First-principles data

## Fe3Ir [P4/mmm, #123]
DFT-HSE06 results
remark: doubtful: it includes the strain energy of another functional's geometry
formation energy: -0.27 eV atom⁻¹

## CuGa2PSe2 [I-4m2]
DFT-PBEsol results
formation energy: -0.43 eV atom⁻¹

## Ag3AuIn8 [I4/m, #87]
PET-MAD-S 1.6 (machine-learned potential) results
formation energy: -0.07 eV atom⁻¹

## CS2 [Pnma]
SevenNet-0+D3(BJ) (machine-learned potential) results
remark: doubtful: it relaxed to a cell whose proportions differ from the given one's by over 8%
formation energy: 0.20 eV atom⁻¹

## NICl6 [P-421m, #113]
SevenNet-l3i5+D3(BJ) (machine-learned potential) results
formation energy: -0.01 eV atom⁻¹

## CaSnN2 [P4/nmm]
SCAN results
remark: doubtful: it includes the strain energy of another functional's geometry
formation energy: -0.37 eV atom⁻¹

## Ti2W5 [Fmmm, #69]
PET-OMat-S (machine-learned potential) results
formation energy: -0.03 eV atom⁻¹

## H3CdSBr3 [P1, #1]
PET-MAD-S 1.6+D3(BJ) (machine-learned potential) results
formation energy: -0.61 eV atom⁻¹